{"compound": "Zr6CN4O", "space_group": "C2", "method": "r2SCAN meta-GGA", "shear sound speed (polycrystalline) [km s⁻¹]": 4.521, "Debye characteristic temperature from elastic data [K]": 647.6}
{"compound": "(110)-oriented Au3Ag2 surface", "space_group": "P4/m", "system": "4.5 Å film", "method": "DFT-LDA", "E_vac − EF [eV]": 4.83}